According to DFT-PBEsol, the (001) surface of α-MoSi2 (I4/mmm) (3.9 Å film) has a mean density of states in a window of roughly ±0.2 eV centred on EF of 1.255 states/eV per atom.
At the DFT-r2SCAN level, monoclinic Ba2BiPbO6 (C2/m, no. 12) shows a mean atomic volume of 16 Å³ per atom.
According to DFT-r2SCAN, neutral P(Cr) in hexagonal WCr2P3 (P-6m2, no. 187) (24-atom host supercell) has a mean density of states in a window of roughly ±0.4 eV centred on EF of 0.463 states/eV per atom.
According to DFT-PBEsol, a (100) slab of orthorhombic VCoSi (Pnma, no. 62) (8.8 Å thin film) has a WF of 4.9 eV.
According to DFT-PBEsol, lonsdaleite (C) has a calculated smallest valence-to-conduction band gap at the same k-point of 4.926 eV. Experiment gives C (diamond, Fd-3m) a smallest direct gap of 7.3 eV.
At the DFT (LDA) level, Si3Ge (P-4m2) shows a largest normal-mode wavenumber at the simulation cell's Brillouin-zone center of 498.1 1/cm and an enthalpy of mixing ΔH_mix with respect to pure Fd-3m germanium and Fd-3m silicon of 8.024 meV/atom.
At the DFT-PBEsol level, neutral v(O) (next to 1 Si) in tetragonal ordered HfGe0.5Si0.5O4 (I-4m2, no. 119) (relative to the pure elements, supercell of 36 atoms) shows a formation enthalpy of 5.8 eV.
At the DFT-PBEsol level, monoclinic Ga2Al3B3N8 (Pm, no. 6) shows a mean interatomic distance between gallium and its 4 nearest neighbouring atoms of 1.930 Å.
According to DFT-PBE, GaAl4P5 (I-4) (remark: doubtful) has an electron effective mass of 0.34 mₑ.
According to HSE06@PBE, a (101) slab of tetragonal ZrO2 (8.8 Å thin film) has an electron affinity (EA) of 2.2 eV. In experiments on ZrO2 (phase not stated), the electron affinity is 2.5 eV.
According to DFT-r2SCAN, a (100) slab of orthorhombic HgSO4 (Pmn2_1, no. 31) (16.4 Å thin film) has an ionization energy of 7.8 eV.
At the DFT-PBEsol level, a (010) slab of orthorhombic ordered NbAs0.5P0.5 (Imm2, no. 44) (8.5 Å thin film) shows an average nearest-neighbor distance ⟨dNN⟩ of 2.506 Å, a geometric slab thickness excluding atomic radii of 7.021 Å and a separation of the closest pair of atoms of 2.450 Å.
At the HSE06@PBE level, a sheet of Si2Ge2H (with Cl for the outermost H) shows an electron affinity (EA) of 5.1 eV.
At the PBE+D3(BJ) level, an ultrathin sheet of ordered Sn0.5Ge0.5Se0.75S1.25 shows a calculated electronic band gap of 0.6 eV.
According to DFT-PBEsol, Sn(Sb) in cubic ordered Cs0.5Rb0.5SbO3 (Fm-3m, no. 225) (x_Sn = 12.5%) has a mean density of states in a window of roughly ±0.4 eV centred on EF of 0.251 states/eV per atom.
According to EAM (force field), a (100) slab of orthorhombic TiW2 (Fmmm, no. 69) (6.3 Å thin film) has an E_surf of 2.5 J/m^2.